Computed values

| formula | symmetry | system | method | remark | result |
|---|---|---|---|---|---|
| VWZn | P3m1 | (11-20) in-plane biaxial strain of +2% | PBEsol | - | electronic DOS in a window of about ±0.2 eV centered on the Fermi energy 0.825 states/eV per atom; ⟨vF⟩ 2.914 10⁵ m/s; strain energy 12.75 meV atom⁻¹; mean in-plane stress (negative in compression) 6.757 GPa |
| CaAgCl6 | R-3m | - | LDA | - | electronic DOS in a window of about ±0.2 eV centered on the Fermi energy 0.249 states/eV per atom |
| TlSnBi | I4mm | - | PBEsol+D3 | doubtful: it relaxed to a cell whose proportions differ from the given one's by over 8% | electronic DOS in a window of about ±0.2 eV centered on the Fermi energy 0.525 states/eV per atom; ⟨vF⟩ 9.927 10⁵ m/s |
| HfFeNi6 | P4/mmm | uniaxial strain ε = -1% along [001] | PBEsol | - | electronic DOS in a window of about ±0.2 eV centered on the Fermi energy 0.549 states/eV per atom; spin polarization near the Fermi level -37.00 %; largest atomic spin magnetic moment 3.014 μ_B; strain energy 0.593 meV atom⁻¹; uniaxial stress (+ tensile, − compressive) -1.622 GPa |